DFT results

Se vacancy decorated with N near the amorphous Al₂O₃/monolayer WSe₂ interface, 1.6 Å from interface 1 in monolayer WSe₂
functional: r²SCAN+rVV10
remark: one site in one model; one charge is only metastable; includes a wider rearrangement of the stack; the same calculation in HSE06 missed its lab check
energy separation from the monolayer WSe₂ VBM up to the (+1/0) transition level: -0.27 eV